Simulation summary

## Zn2GaAsS2 in Imm2
r2SCAN results
volume: 20.6 Å³ per atom

## Pt2PbBi in P-6m2
r2SCAN+rVV10 results
volume: 22.4 Å³ per atom